Simulation summary

## gaseous Al(C2H5)2(dmap), 10 Pa in 100 Pa of N2, dmap: 1-dimethylamino-2-propoxide
unimolecular rate theory on ωB97M-V//PBE0-D3(BJ) results
remark: this method missed its lab check on main-group rates
log₁₀ of the overall single-step unimolecular decomposition rate (s⁻¹) at 100 °C: -16.1
log₁₀ of the overall single-step unimolecular decomposition rate (s⁻¹) at 200 °C: -9.9
log₁₀ of the overall single-step unimolecular decomposition rate (s⁻¹) at 300 °C: -5.9
log₁₀ of the overall single-step unimolecular decomposition rate (s⁻¹) at 400 °C: -3.1
thermal decomposition temperature, defined by k = 0.01 s⁻¹ for total one-step unimolecular decomposition: 445 °C

## gaseous Al(CH3CH(CH3)O)Cl2, 10 Pa in 100 Pa of N2
unimolecular rate theory on r2SCAN-D4//PBE0-D3(BJ) results
remark: the same calculation in ωB97M-V missed its lab check on main-group rates
log₁₀ of the overall single-step unimolecular decomposition rate (s⁻¹) at 100 °C: -4.1
log₁₀ of the overall single-step unimolecular decomposition rate (s⁻¹) at 200 °C: -0.2
log₁₀ of the overall single-step unimolecular decomposition rate (s⁻¹) at 300 °C: 2.5
log₁₀ of the overall single-step unimolecular decomposition rate (s⁻¹) at 400 °C: 4.1
thermal decomposition temperature, defined by k = 0.01 s⁻¹ for total one-step unimolecular decomposition: 150 °C